Relaxed structures from a DFT study of Al substituting for Co at the coincidence interface of Si-terminated CoSi2(111) with bcc Ta(110)

They can include metastable forms and reference structures, such as a clean host or a free molecule. Learned potentials proposed many of the starting structures, and made any amorphous part.

A periodic cell (AlCo39Si80Ta64), relaxed in r2SCAN with the first 46 atoms held:
184
Lattice="-7.5171 6.51 0 -11.2757 -6.51 0 -0.9638 0.3663 21.6601" pbc="T T T"
Co -14.222 -3.535 0.444
Co -8.584 -0.28 0.444
Si -12.315 -4.67 0.644
Si -6.677 -1.415 0.644
Si -8.768 -4.629 0.677
Si -3.13 -1.374 0.677
Si -12.531 1.862 0.696
Si -6.893 5.117 0.696
Si -10.67 -1.389 0.8
Si -14.338 -1.29 0.833
Si -5.032 1.866 0.8
Si -8.7 1.965 0.833
Ta -9.664 -2.753 18.799
Ta -4.026 0.502 18.799
Ta -12.078 1.443 18.819
Ta -6.44 4.698 18.819
Ta -12.563 -4.245 18.931
Ta -6.924 -0.99 18.931
Ta -17.401 0.978 18.903
Ta -14.606 2.638 18.903
Ta -11.763 4.233 18.903
Ta -8.968 5.893 18.903
Ta -15.198 -3.142 18.991
Ta -12.2 -1.425 18.959
Ta -14.822 -0.315 18.952
Ta -9.559 0.113 18.991
Ta -6.562 1.83 18.959
Ta -9.183 2.94 18.952
Si -11.538 -5.493 20.914
Si -13.61 -2.161 20.919
Si -5.9 -2.238 20.914
Si -7.972 1.094 20.919
Si -15.421 1.192 20.938
Si -9.783 4.447 20.938
Si -9.727 -1.806 21.067
Si -11.273 0.977 21.098
Si -4.089 1.449 21.067
Si -5.635 4.232 21.098
Co -11.519 -3.186 21.329
Co -5.881 0.069 21.329
Co -7.893 -3.146 21.434
Co -13.409 0.112 21.387
Co -2.255 0.109 21.434
Co -7.771 3.367 21.387
Co -17.198 -0.037 21.517
Co -11.56 3.218 21.517
Si -10.673 -3.496 2.179
Si -6.952 -3.503 2.165
Si -16.323 -0.268 2.217
Si -12.576 -0.236 2.227
Si -5.034 -0.243 2.174
Si -1.31 -0.248 2.16
Si -10.689 2.984 2.219
Si -6.934 3.014 2.227
Si -14.589 -3.449 2.568
Si -8.957 -0.195 2.567
Co -8.831 -4.586 2.945
Co -12.617 -4.527 2.867
Co -6.981 -1.269 2.862
Co -3.194 -1.331 2.935
Co -6.964 5.18 2.946
Co -12.61 1.925 2.953
Co -10.788 -1.362 3.067
Co -14.464 -1.276 3.114
Co -5.144 1.889 3.071
Co -8.826 1.975 3.111
Si -10.729 -5.67 3.69
Si -5.097 -2.414 3.692
Si -8.833 -2.429 3.758
Si -3.188 0.819 3.762
Si -14.473 0.88 3.816
Si -8.831 4.135 3.789
Si -5.125 4.132 3.847
Si -12.618 -2.399 3.895
Si -10.771 0.879 3.852
Si -6.98 0.852 3.897
Si -12.602 -4.576 5.203
Si -8.815 -4.601 5.248
Si -3.185 -1.369 5.226
Si -6.979 -1.333 5.206
Si -10.764 -1.296 5.35
Si -12.635 1.898 5.28
Si -5.107 1.947 5.345
Si -6.973 5.148 5.258
Si -14.488 -1.313 5.396
Si -8.849 1.922 5.389
Co -10.745 -5.712 5.97
Co -5.124 -2.456 5.97
Co -8.811 -2.367 6.045
Co -14.496 0.858 6.149
Co -3.142 0.865 6.064
Co -8.847 4.1 6.103
Co -12.612 -2.455 6.244
Co -10.758 0.863 6.163
Co -5.106 4.105 6.155
Co -6.968 0.789 6.251
Si -10.641 -3.539 6.541
Si -5.003 -0.299 6.516
Si -1.33 -0.256 6.791
Si -14.54 -3.492 6.922
Si -7.022 -3.491 6.862
Si -16.397 -0.211 6.875
Si -12.639 -0.216 6.938
Si -8.926 -0.232 6.92
Si -6.98 3.019 6.906
Si -10.787 3.055 6.862
Si -10.822 -5.646 8.232
Si -5.286 -2.426 8.233
Si -8.933 -2.32 8.315
Si -3.391 0.922 8.303
Si -8.886 4.068 8.311
Si -14.579 0.94 8.419
Si -10.834 0.925 8.431
Si -5.164 4.145 8.407
Si -12.919 -2.274 8.453
Si -7.332 0.963 8.463
Co -5.441 -0.143 8.621
Co -11.012 -3.442 8.676
Co -10.872 3.257 9.238
Co -12.674 -0.187 9.341
Co -16.521 -0.047 9.251
Co -7.05 3.055 9.301
Co -14.663 -3.442 9.439
Co -7.149 -3.446 9.38
Co -9.063 -0.158 9.45
Si -9.276 -4.307 9.7
Si -10.848 -1.545 9.724
Al -1.622 -0.338 9.692
Si -5.234 1.724 9.713
Si -3.988 -1.142 9.839
Si -12.643 1.995 9.832
Si -6.961 -1.173 9.861
Si -14.671 -1.111 9.871
Si -9.043 2.152 9.875
Si -12.573 -4.295 9.954
Si -6.798 5.118 9.99
Ta -10.97 -3.419 11.828
Ta -8.351 -1.88 11.834
Ta -5.428 -0.138 11.846
Ta -18.844 0.249 11.847
Ta -13.245 3.526 11.82
Ta -13.609 -2.31 11.858
Ta -13.453 0.568 11.88
Ta -8.025 0.94 11.865
Ta -2.713 1.387 11.874
Ta -10.684 2.228 11.892
Ta -7.856 3.814 11.918
Ta -16.233 -1.019 11.965
Ta -10.889 -0.555 11.978
Ta -15.963 1.773 11.974
Ta -5.272 2.729 11.952
Ta -10.392 5.013 12.005
Ta -12.5 -4.289 14.21
Ta -9.682 -2.659 14.23
Ta -6.877 -1.025 14.209
Ta -4.057 0.6 14.235
Ta -17.438 0.988 14.234
Ta -6.653 1.814 14.24
Ta -14.604 2.642 14.238
Ta -11.823 4.247 14.237
Ta -8.971 5.894 14.249
Ta -15.067 -3.074 14.258
Ta -12.275 -1.452 14.254
Ta -14.844 -0.232 14.273
Ta -9.443 0.187 14.266
Ta -12.041 1.396 14.25
Ta -9.232 3.021 14.262
Ta -6.403 4.648 14.265
Ta -11.114 -3.494 16.533
Ta -5.482 -0.232 16.536
Ta -18.842 0.177 16.544
Ta -2.629 1.402 16.549
Ta -16.024 1.806 16.544
Ta -13.204 3.438 16.541
Ta -10.388 5.066 16.548
Ta -13.68 -2.273 16.6
Ta -8.265 -1.855 16.552
Ta -16.254 -1.043 16.572
Ta -10.863 -0.646 16.573
Ta -13.452 0.566 16.557
Ta -8.047 0.987 16.595
Ta -10.619 2.216 16.572
Ta -5.225 2.612 16.57
Ta -7.818 3.819 16.56

A periodic cell (AlCo39Si80Ta64), relaxed in r2SCAN with the first 46 atoms held:
184
Lattice="-7.5171 6.51 0 -11.2757 -6.51 0 -0.9638 0.3663 21.6601" pbc="T T T"
Co -14.222 -3.535 0.444
Co -8.584 -0.28 0.444
Si -12.315 -4.67 0.644
Si -6.677 -1.415 0.644
Si -8.768 -4.629 0.677
Si -3.13 -1.374 0.677
Si -12.531 1.862 0.696
Si -6.893 5.117 0.696
Si -10.67 -1.389 0.8
Si -14.338 -1.29 0.833
Si -5.032 1.866 0.8
Si -8.7 1.965 0.833
Ta -9.664 -2.753 18.799
Ta -4.026 0.502 18.799
Ta -12.078 1.443 18.819
Ta -6.44 4.698 18.819
Ta -12.563 -4.245 18.931
Ta -6.924 -0.99 18.931
Ta -17.401 0.978 18.903
Ta -14.606 2.638 18.903
Ta -11.763 4.233 18.903
Ta -8.968 5.893 18.903
Ta -15.198 -3.142 18.991
Ta -12.2 -1.425 18.959
Ta -14.822 -0.315 18.952
Ta -9.559 0.113 18.991
Ta -6.562 1.83 18.959
Ta -9.183 2.94 18.952
Si -11.538 -5.493 20.914
Si -13.61 -2.161 20.919
Si -5.9 -2.238 20.914
Si -7.972 1.094 20.919
Si -15.421 1.192 20.938
Si -9.783 4.447 20.938
Si -9.727 -1.806 21.067
Si -11.273 0.977 21.098
Si -4.089 1.449 21.067
Si -5.635 4.232 21.098
Co -11.519 -3.186 21.329
Co -5.881 0.069 21.329
Co -7.893 -3.146 21.434
Co -13.409 0.112 21.387
Co -2.255 0.109 21.434
Co -7.771 3.367 21.387
Co -17.198 -0.037 21.517
Co -11.56 3.218 21.517
Si -10.685 -3.488 2.177
Si -6.962 -3.493 2.165
Si -16.34 -0.259 2.219
Si -12.59 -0.225 2.226
Si -5.045 -0.23 2.177
Si -1.324 -0.238 2.166
Si -10.704 3.002 2.217
Si -6.95 3.03 2.228
Si -14.607 -3.431 2.565
Si -8.971 -0.168 2.562
Co -8.845 -4.577 2.941
Co -12.633 -4.515 2.858
Co -6.999 -1.251 2.851
Co -3.209 -1.316 2.943
Co -12.622 1.939 2.957
Co -6.984 5.192 2.957
Co -14.48 -1.26 3.111
Co -10.8 -1.347 3.058
Co -5.161 1.907 3.068
Co -8.846 2.002 3.107
Si -10.749 -5.657 3.701
Si -8.842 -2.418 3.733
Si -5.113 -2.395 3.696
Si -3.209 0.84 3.758
Si -14.488 0.895 3.816
Si -10.784 0.898 3.846
Si -8.853 4.157 3.819
Si -12.636 -2.388 3.88
Si -6.999 0.876 3.877
Si -5.145 4.151 3.853
Si -12.637 -4.571 5.204
Si -8.839 -4.6 5.242
Si -6.987 -1.302 5.192
Si -10.792 -1.28 5.327
Si -3.211 -1.318 5.25
Si -12.651 1.93 5.28
Si -5.15 1.974 5.349
Si -7.008 5.18 5.283
Si -14.519 -1.291 5.391
Si -8.883 1.991 5.375
Co -10.782 -5.688 5.989
Co -8.824 -2.354 6.007
Co -5.146 -2.421 5.98
Co -3.198 0.906 6.049
Co -14.514 0.881 6.146
Co -8.88 4.149 6.149
Co -12.637 -2.437 6.215
Co -7.026 0.838 6.216
Co -10.767 0.881 6.155
Co -5.137 4.134 6.16
Si -10.665 -3.516 6.506
Si -5.045 -0.253 6.566
Si -8.928 -0.227 6.836
Si -14.579 -3.471 6.911
Si -7.029 -3.466 6.863
Si -16.432 -0.186 6.88
Si -12.663 -0.21 6.917
Si -1.394 -0.198 6.872
Si -10.797 3.1 6.857
Si -7.019 3.072 6.931
Si -10.895 -5.691 8.278
Si -8.978 -2.398 8.251
Si -5.259 -2.402 8.257
Si -3.289 0.946 8.321
Si -12.956 -2.299 8.413
Si -14.592 0.955 8.41
Si -10.917 1.045 8.367
Si -7.222 1.01 8.43
Si -8.954 4.237 8.396
Si -5.182 4.181 8.433
Co -11.012 -3.457 8.637
Co -5.362 -0.169 8.712
Co -16.509 -0.062 9.249
Co -10.894 3.216 9.241
Co -12.649 -0.184 9.309
Co -7.024 3.064 9.34
Co -14.671 -3.401 9.45
Co -7.181 -3.422 9.376
Co -1.504 -0.182 9.392
Si -9.305 -4.344 9.691
Si -3.634 -1.055 9.695
Al -9.162 -0.205 9.715
Si -5.18 1.731 9.732
Si -12.689 1.99 9.847
Si -7.01 5.229 9.84
Si -12.577 -4.422 9.867
Si -11.09 -1.731 9.866
Si -14.639 -1.088 9.863
Si -6.796 -1.243 9.958
Si -9.007 2.337 9.952
Ta -13.583 -2.352 11.84
Ta -5.307 -0.185 11.833
Ta -18.854 0.218 11.836
Ta -2.682 1.338 11.833
Ta -10.966 -3.518 11.852
Ta -8.288 -1.907 11.892
Ta -16.266 -1.058 11.883
Ta -13.422 0.518 11.903
Ta -7.952 0.967 11.881
Ta -15.943 1.72 11.949
Ta -10.649 2.184 11.911
Ta -13.206 3.472 11.857
Ta -7.771 3.835 11.933
Ta -10.85 -0.607 12.019
Ta -5.208 2.681 11.993
Ta -10.315 4.973 11.956
Ta -12.481 -4.32 14.207
Ta -9.658 -2.689 14.24
Ta -6.837 -1.055 14.218
Ta -4.022 0.574 14.228
Ta -17.42 0.966 14.226
Ta -14.586 2.614 14.242
Ta -11.782 4.225 14.235
Ta -8.952 5.871 14.244
Ta -15.045 -3.087 14.26
Ta -12.265 -1.477 14.255
Ta -14.837 -0.255 14.257
Ta -9.411 0.172 14.278
Ta -12.021 1.377 14.26
Ta -6.62 1.792 14.254
Ta -9.204 3.008 14.267
Ta -6.375 4.639 14.26
Ta -11.105 -3.503 16.537
Ta -5.466 -0.247 16.534
Ta -18.827 0.171 16.542
Ta -2.616 1.387 16.549
Ta -16.013 1.799 16.545
Ta -13.19 3.423 16.545
Ta -10.375 5.052 16.547
Ta -13.675 -2.283 16.596
Ta -8.253 -1.865 16.555
Ta -16.242 -1.049 16.567
Ta -10.852 -0.655 16.578
Ta -13.444 0.553 16.557
Ta -8.035 0.976 16.602
Ta -10.606 2.205 16.574
Ta -5.215 2.603 16.571
Ta -7.806 3.81 16.56

A periodic cell (AlCo39Si80Ta64), relaxed in r2SCAN with the first 46 atoms held:
184
Lattice="-7.5171 6.51 0 -11.2757 -6.51 0 -0.9638 0.3663 21.6601" pbc="T T T"
Co -14.222 -3.535 0.444
Co -8.584 -0.28 0.444
Si -12.315 -4.67 0.644
Si -6.677 -1.415 0.644
Si -8.768 -4.629 0.677
Si -3.13 -1.374 0.677
Si -12.531 1.862 0.696
Si -6.893 5.117 0.696
Si -10.67 -1.389 0.8
Si -14.338 -1.29 0.833
Si -5.032 1.866 0.8
Si -8.7 1.965 0.833
Ta -9.664 -2.753 18.799
Ta -4.026 0.502 18.799
Ta -12.078 1.443 18.819
Ta -6.44 4.698 18.819
Ta -12.563 -4.245 18.931
Ta -6.924 -0.99 18.931
Ta -17.401 0.978 18.903
Ta -14.606 2.638 18.903
Ta -11.763 4.233 18.903
Ta -8.968 5.893 18.903
Ta -15.198 -3.142 18.991
Ta -12.2 -1.425 18.959
Ta -14.822 -0.315 18.952
Ta -9.559 0.113 18.991
Ta -6.562 1.83 18.959
Ta -9.183 2.94 18.952
Si -11.538 -5.493 20.914
Si -13.61 -2.161 20.919
Si -5.9 -2.238 20.914
Si -7.972 1.094 20.919
Si -15.421 1.192 20.938
Si -9.783 4.447 20.938
Si -9.727 -1.806 21.067
Si -11.273 0.977 21.098
Si -4.089 1.449 21.067
Si -5.635 4.232 21.098
Co -11.519 -3.186 21.329
Co -5.881 0.069 21.329
Co -7.893 -3.146 21.434
Co -13.409 0.112 21.387
Co -2.255 0.109 21.434
Co -7.771 3.367 21.387
Co -17.198 -0.037 21.517
Co -11.56 3.218 21.517
Si -10.678 -3.485 2.185
Si -6.955 -3.5 2.165
Si -16.332 -0.26 2.22
Si -12.578 -0.226 2.225
Si -5.042 -0.23 2.179
Si -1.319 -0.239 2.167
Si -10.706 3.003 2.209
Si -6.944 3.03 2.228
Si -14.583 -3.423 2.568
Si -8.957 -0.172 2.564
Co -8.839 -4.579 2.942
Co -12.621 -4.517 2.869
Co -6.988 -1.267 2.853
Co -3.207 -1.317 2.941
Co -12.613 1.935 2.956
Co -6.977 5.193 2.956
Co -14.464 -1.256 3.112
Co -10.788 -1.341 3.073
Co -5.138 1.913 3.052
Co -8.849 2.006 3.086
Si -10.74 -5.656 3.707
Si -5.108 -2.397 3.702
Si -8.834 -2.42 3.752
Si -3.2 0.838 3.754
Si -14.482 0.897 3.819
Si -6.986 0.872 3.824
Si -5.132 4.148 3.844
Si -8.853 4.158 3.812
Si -12.618 -2.387 3.891
Si -10.772 0.897 3.859
Si -12.622 -4.567 5.22
Si -8.835 -4.593 5.248
Si -6.983 -1.288 5.204
Si -3.227 -1.306 5.25
Si -12.642 1.923 5.269
Si -8.881 1.981 5.348
Si -5.133 1.966 5.335
Si -6.993 5.174 5.276
Si -14.497 -1.29 5.391
Si -10.765 -1.275 5.357
Co -10.768 -5.691 5.993
Co -8.818 -2.355 6.033
Co -5.144 -2.43 5.987
Co -3.199 0.899 6.043
Co -14.497 0.877 6.149
Co -7.032 0.865 6.104
Co -8.877 4.142 6.133
Co -5.116 4.139 6.149
Co -12.617 -2.431 6.23
Co -10.759 0.898 6.19
Si -10.651 -3.525 6.557
Si -5.1 -0.232 6.648
Si -7.04 -3.481 6.848
Si -10.787 3.09 6.802
Si -14.551 -3.449 6.908
Si -16.416 -0.183 6.882
Si -12.646 -0.213 6.931
Si -8.879 -0.214 6.894
Si -1.37 -0.203 6.857
Si -6.98 3.026 6.884
Si -5.323 -2.433 8.227
Si -10.861 -5.668 8.284
Si -8.895 -2.325 8.306
Si -3.228 0.966 8.258
Si -8.743 4.18 8.341
Si -10.78 0.828 8.414
Si -14.564 0.94 8.409
Si -7.096 0.869 8.356
Si -5.143 4.176 8.413
Si -12.876 -2.292 8.463
Co -10.969 -3.428 8.699
Co -5.205 -0.3 8.839
Co -12.617 -0.173 9.325
Co -16.477 -0.055 9.25
Co -6.966 3.011 9.291
Co -7.113 -3.46 9.399
Co -14.641 -3.413 9.432
Co -8.964 -0.157 9.406
Co -1.428 -0.242 9.393
Al -10.82 3.739 9.64
Si -9.246 -4.325 9.688
Si -10.781 -1.528 9.717
Si -5.155 1.69 9.733
Si -12.608 1.993 9.838
Si -8.953 2.101 9.808
Si -12.547 -4.44 9.868
Si -6.916 -1.173 9.897
Si -14.613 -1.098 9.855
Si -6.928 5.192 9.859
Si -3.524 -0.389 10.133
Ta -10.959 -3.446 11.795
Ta -8.336 -1.912 11.838
Ta -18.828 0.215 11.843
Ta -13.594 -2.324 11.856
Ta -16.26 -1.067 11.884
Ta -5.391 -0.196 11.892
Ta -13.438 0.532 11.879
Ta -7.973 0.906 11.866
Ta -2.624 1.388 11.9
Ta -10.622 2.201 11.873
Ta -13.241 3.453 11.894
Ta -7.781 3.77 11.877
Ta -10.861 -0.579 11.981
Ta -15.956 1.723 11.967
Ta -5.209 2.669 11.995
Ta -10.276 4.952 12.11
Ta -12.469 -4.297 14.211
Ta -9.672 -2.68 14.218
Ta -12.262 -1.466 14.249
Ta -6.872 -1.055 14.225
Ta -17.42 0.963 14.223
Ta -12.022 1.374 14.246
Ta -14.601 2.61 14.245
Ta -15.045 -3.082 14.271
Ta -14.839 -0.255 14.253
Ta -9.425 0.165 14.268
Ta -4.028 0.586 14.259
Ta -6.628 1.782 14.255
Ta -9.203 2.997 14.256
Ta -11.813 4.221 14.283
Ta -6.374 4.62 14.25
Ta -8.92 5.881 14.287
Ta -11.105 -3.495 16.534
Ta -5.472 -0.245 16.544
Ta -18.823 0.175 16.547
Ta -16.018 1.795 16.545
Ta -13.198 3.422 16.547
Ta -13.673 -2.277 16.601
Ta -8.261 -1.866 16.553
Ta -16.241 -1.055 16.567
Ta -10.859 -0.65 16.569
Ta -13.448 0.553 16.558
Ta -8.04 0.974 16.596
Ta -2.616 1.392 16.559
Ta -10.61 2.203 16.57
Ta -5.215 2.603 16.577
Ta -7.802 3.808 16.557
Ta -10.374 5.05 16.564

A periodic cell (AlCo39Si80Ta64), relaxed in r2SCAN with the first 46 atoms held:
184
Lattice="-7.5171 6.51 0 -11.2757 -6.51 0 -0.9638 0.3663 21.6601" pbc="T T T"
Co -14.222 -3.535 0.444
Co -8.584 -0.28 0.444
Si -12.315 -4.67 0.644
Si -6.677 -1.415 0.644
Si -8.768 -4.629 0.677
Si -3.13 -1.374 0.677
Si -12.531 1.862 0.696
Si -6.893 5.117 0.696
Si -10.67 -1.389 0.8
Si -14.338 -1.29 0.833
Si -5.032 1.866 0.8
Si -8.7 1.965 0.833
Ta -9.664 -2.753 18.799
Ta -4.026 0.502 18.799
Ta -12.078 1.443 18.819
Ta -6.44 4.698 18.819
Ta -12.563 -4.245 18.931
Ta -6.924 -0.99 18.931
Ta -17.401 0.978 18.903
Ta -14.606 2.638 18.903
Ta -11.763 4.233 18.903
Ta -8.968 5.893 18.903
Ta -15.198 -3.142 18.991
Ta -12.2 -1.425 18.959
Ta -14.822 -0.315 18.952
Ta -9.559 0.113 18.991
Ta -6.562 1.83 18.959
Ta -9.183 2.94 18.952
Si -11.538 -5.493 20.914
Si -13.61 -2.161 20.919
Si -5.9 -2.238 20.914
Si -7.972 1.094 20.919
Si -15.421 1.192 20.938
Si -9.783 4.447 20.938
Si -9.727 -1.806 21.067
Si -11.273 0.977 21.098
Si -4.089 1.449 21.067
Si -5.635 4.232 21.098
Co -11.519 -3.186 21.329
Co -5.881 0.069 21.329
Co -7.893 -3.146 21.434
Co -13.409 0.112 21.387
Co -2.255 0.109 21.434
Co -7.771 3.367 21.387
Co -17.198 -0.037 21.517
Co -11.56 3.218 21.517
Si -10.676 -3.486 2.181
Si -6.954 -3.493 2.166
Si -16.332 -0.256 2.22
Si -12.578 -0.221 2.229
Si -5.036 -0.231 2.181
Si -1.317 -0.238 2.168
Si -10.707 3.009 2.211
Si -6.944 3.034 2.221
Si -14.58 -3.418 2.567
Si -8.959 -0.165 2.563
Co -8.835 -4.575 2.942
Co -12.621 -4.515 2.868
Co -6.987 -1.26 2.853
Co -3.199 -1.318 2.958
Co -12.612 1.947 2.96
Co -5.136 1.917 3.045
Co -6.977 5.196 2.954
Co -14.464 -1.251 3.116
Co -10.787 -1.346 3.065
Co -8.852 2.018 3.086
Si -10.736 -5.651 3.702
Si -5.106 -2.39 3.717
Si -8.831 -2.414 3.753
Si -3.198 0.841 3.758
Si -14.475 0.906 3.821
Si -10.775 0.898 3.85
Si -6.986 0.88 3.813
Si -8.846 4.16 3.835
Si -5.131 4.154 3.838
Si -12.618 -2.384 3.894
Si -12.62 -4.562 5.218
Si -8.818 -4.576 5.247
Si -6.975 -1.285 5.203
Si -10.764 -1.283 5.347
Si -3.211 -1.314 5.279
Si -12.631 1.943 5.29
Si -8.911 1.997 5.346
Si -5.124 1.972 5.316
Si -6.99 5.196 5.266
Si -14.485 -1.28 5.393
Co -10.761 -5.674 5.986
Co -8.802 -2.354 6.036
Co -5.13 -2.405 6.012
Co -3.194 0.903 6.047
Co -14.486 0.89 6.148
Co -7.046 0.883 6.082
Co -5.115 4.147 6.14
Co -12.617 -2.431 6.24
Co -10.763 0.879 6.159
Co -8.849 4.149 6.187
Si -10.643 -3.51 6.555
Si -5.103 -0.213 6.623
Si -6.983 3.034 6.834
Si -14.547 -3.47 6.916
Si -7 -3.457 6.885
Si -12.633 -0.202 6.94
Si -8.909 -0.213 6.872
Si -1.356 -0.19 6.853
Si -16.405 -0.143 6.852
Si -10.787 3.069 6.873
Si -10.856 -5.634 8.267
Si -5.214 -2.427 8.305
Si -8.883 -2.318 8.306
Si -7.158 0.804 8.297
Si -3.204 0.898 8.279
Si -16.347 -2.189 8.351
Si -10.786 0.893 8.422
Si -14.531 0.956 8.409
Si -8.975 4.222 8.405
Si -12.894 -2.293 8.47
Co -10.979 -3.405 8.692
Co -5.254 -0.231 8.798
Co -16.468 -0.022 9.24
Co -10.806 3.158 9.237
Co -12.625 -0.194 9.333
Co -7.105 -3.463 9.404
Co -14.682 -3.393 9.441
Co -8.944 -0.163 9.414
Co -1.43 -0.206 9.384
Al -6.649 2.871 9.624
Si -9.256 -4.297 9.69
Si -10.772 -1.505 9.707
Si -3.522 -1.123 9.719
Si -12.599 1.974 9.849
Si -6.965 5.277 9.83
Si -12.559 -4.425 9.866
Si -6.889 -1.201 9.891
Si -14.61 -1.073 9.882
Si -8.979 2.088 9.858
Si -4.736 1.423 10.019
Ta -10.969 -3.441 11.792
Ta -8.332 -1.92 11.831
Ta -13.606 -2.338 11.866
Ta -16.279 -1.065 11.879
Ta -5.348 -0.267 11.882
Ta -18.845 0.248 11.85
Ta -13.438 0.534 11.883
Ta -7.996 0.899 11.918
Ta -2.647 1.356 11.873
Ta -10.652 2.216 11.894
Ta -13.238 3.449 11.862
Ta -7.796 3.803 11.884
Ta -10.862 -0.56 11.978
Ta -15.964 1.727 11.961
Ta -10.311 4.998 12.031
Ta -5.231 2.67 12.059
Ta -12.476 -4.305 14.206
Ta -9.676 -2.685 14.218
Ta -12.268 -1.466 14.241
Ta -6.864 -1.076 14.225
Ta -17.428 0.971 14.225
Ta -14.604 2.606 14.248
Ta -6.384 4.625 14.245
Ta -15.045 -3.082 14.287
Ta -14.851 -0.255 14.254
Ta -9.43 0.162 14.269
Ta -4.019 0.564 14.251
Ta -12.028 1.376 14.25
Ta -6.631 1.765 14.29
Ta -9.203 3.001 14.261
Ta -11.802 4.215 14.256
Ta -8.94 5.877 14.265
Ta -11.107 -3.5 16.532
Ta -5.468 -0.254 16.543
Ta -18.827 0.172 16.544
Ta -16.02 1.793 16.545
Ta -13.2 3.42 16.547
Ta -13.671 -2.279 16.598
Ta -8.263 -1.87 16.552
Ta -16.244 -1.054 16.569
Ta -10.86 -0.653 16.57
Ta -13.45 0.554 16.554
Ta -8.042 0.97 16.6
Ta -2.615 1.391 16.557
Ta -10.613 2.204 16.572
Ta -5.217 2.599 16.582
Ta -7.808 3.807 16.559
Ta -10.375 5.049 16.554
